DFT results

C13H10NO2P in C2 by r2SCAN+rVV10 -> V/N 10.4 A^3/atom
C7H15B10N in P-1 by r2SCAN+rVV10 -> effective mass mn* for electrons 15° away from the c axis 2.8 m0, electron effective mass at 23° from [1−10] 5.2 m0, electron effective mass at 13° from [110] 15 m0
(I2)(AsF6) in C2/m by r2SCAN+rVV10 shifted to the HSE06 gap -> calculated offset of the absorption onset above the band gap 0.43 eV, photon energy hν at the 10 per micron onset of direct absorption 2.40 eV, direct contribution to the absorption coefficient at 589 nm 0.29 per μm, limiting efficiency of a 0.5-micrometre-thick solar cell based on the direct absorption spectrum 14.8 %
Th2Al in I4/mcm by r2SCAN -> real part ε1 of the complex permittivity for 633 nm light -18, imaginary relative permittivity (2nk) at 633 nm 29
TaNi8 in I4/mmm by r2SCAN -> smallest nickel–nickel separation d_min 2.46 Å, dNN(Ta–Ni) 2.53 Å
Y2PdGa2 in P4/mbm by r2SCAN -> position of the reflectivity dip 450 nm, reflectivity at the dip 36 %
FeIn2SbO7 in Imma by r2SCAN+U -> shear modulus G 80.4 GPa, modulus of elasticity 211 GPa, Poisson's ratio σ 0.31, crystallographic density Dx 6.74 g/cm3, bulk modulus 187 GPa, universal anisotropy factor AU 0.67
IrAsTe in P213 by r2SCAN -> electron effective mass mn* (density of states) 1.0 m0, effective density of states for electrons at T = 300 K 2.7e+19 cm⁻³, energy separation between the two lowest conduction bands 0.38 eV, effective mass of a hole (m*h) 0.37 m0, DOS effective mass m*_DOS (holes) 2.0 m0, VB effective density of states at 300 K 7.2e+19 cm⁻³
Co2As (dicobalt arsenide) in Amm2 by r2SCAN -> stiffness coefficient c44 64.5 GPa, stiffness coefficient c55 73.8 GPa, stiffness coefficient c66 68.2 GPa
Sm2Mn12P7 in P-6 by r2SCAN -> average QTAIM atomic volume of Sm 16.9 Å^3, average QTAIM atomic volume of Mn 11.6 Å^3, average QTAIM atomic volume of P 18.6 Å^3
Hf3NiIr2Ga2Al in Amm2 by r2SCAN -> imaginary part of the interband dielectric function at 3 eV 20, imaginary part of the interband dielectric function at 5 eV 15
CaY2SnO6 in R-3 by r2SCAN -> mean atoms-in-molecules (AIM) charge on Ca 1.57 e, mean atoms-in-molecules (AIM) charge on Y 2.21 e, mean atoms-in-molecules (AIM) charge on Sn 2.54 e, mean atoms-in-molecules (AIM) charge on O -1.42 e
Zr2Co3Ga in P63/mmc by r2SCAN -> 4d-projected local density of states at the Fermi level per eV per zirconium atom 0.54, 3d-projected local density of states at the Fermi level per eV per cobalt atom 0.46, 4s-projected local density of states at the Fermi level per eV per gallium atom 0.008, 4p-projected local density of states at the Fermi level per eV per gallium atom 0.18
BaSr5Au6 in Cmmm by r2SCAN -> 5d-projected local density of states at the Fermi level per eV per barium atom 1.02, 4d-projected local density of states at the Fermi level per eV per strontium atom 0.79, 5d-projected local density of states at the Fermi level per eV per gold atom 0.049
Ca4Ga3Sn in Pmm2 by r2SCAN -> unscreened plasma frequency 2.94 eV, Fermi velocity vF (rms) 4.22 ×10⁵ m/s, ρλ 25.9 ×10⁻¹⁶ Ω m², plasma frequency along the direction where it is lowest 1.62 eV, highest plasma frequency ωp in any direction 3.73 eV, ρ0λ along the best axis 18.2 ×10⁻¹⁶ Ω m²
ZrTiGa6 in P4/mmm by r2SCAN -> Ga 4p PDOS per atom integrated over occupied states 2.1, band center ε_4p − EF of occupied Ga states -4.45 eV